DFT (PBEsol) gives Ag3AsSe3 (#161) a hole mass (harmonic mean over directions) of 0.342 m_e.
HSE06 hybrid DFT gives strontium lead titanium oxide (Sr2PbTi3O9) (#123) a calculated band gap of 3.2 eV.